First-principles data

Calculations on Au5 Mn3 (P4/mmm) with r2SCAN yield a largest on-site spin moment (sphere-integrated) of 4.17 Bohr magnetons.